When a Si dangling bond (backed by two Si and one O) near the interface of SiO2 on Si(001) under 1.5% biaxial tension (0.7 Å into the Si from interface 2, total charge 0, reaction: Si• + H2 → Si-H + H) is calculated with r2SCAN+rVV10 + transition-state theory with a kT/h prefactor (remark: one path at one site in one model; the released atom ends up bonded, not free; the same calculation in HSE06 missed its lab check), the log10(k_f/s⁻¹) with zero-point energy correction at 125 °C is 8.6, the log10(k_f/s⁻¹) with zero-point energy correction at 400 °C is 10.6, the base-10 logarithm of the reverse rate constant (s⁻¹) including zero-point energy at 125 °C is 7.8 and the base-10 logarithm of the reverse rate constant (s⁻¹) including zero-point energy at 400 °C is 10.1.